At the MEAM (force field) level, MnCo (space group Pmma, No. 51) (at a pressure of 2 GPa) shows a lowest Γ-point phonon frequency excluding acoustic modes (imaginary reported as negative) of 129.0 cm^-1.

At the DFT (PBEsol) level, LaCuBi2 (space group P4/nmm, No. 129) shows a lowest Γ-point phonon frequency excluding acoustic modes (imaginary reported as negative) of 30.39 cm^-1.

At the PET-OMat-S (machine-learned potential) level, VPd7 (space group Fm-3m, No. 225) shows a lowest Γ-point phonon frequency excluding acoustic modes (imaginary reported as negative) of 50.91 cm^-1.

At the PET-OMat-S+D3(BJ) (machine-learned potential) level, ordered Rb0.5K2.5P (space group P3m1, No. 156) ((0001) plane strained biaxially by +1.5%, remaining dimensions unchanged) shows a lowest Γ-point phonon frequency excluding acoustic modes (imaginary reported as negative) of 50.71 cm^-1.